First-principles data

| formula | space group | functional | remark | E$_{surf}$ [J m⁻²] |
|---|---|---|---|---|
| Ba$_{4}$Bi$_{5}$Sn$_{2}$ (20$\bar{1}$) | P2/m, monoclinic | r2SCAN+rVV10 | - | 0.54 |
| Ga$_{3}$O$_{7}$V (11$\bar{2}$3) | R3m, rhombohedral | DFT-r2SCAN | may be polar | 1.24 |
| Si$_{2}$Te$_{3}$ (10$\bar{1}$2) | P$\bar{3}$1m, trigonal | r2SCAN+rVV10 | - | 0.29 |
| (100) MnC6H2O4N2·2H2O surface | P-1 | DFT-r2SCAN | - | 0.14 |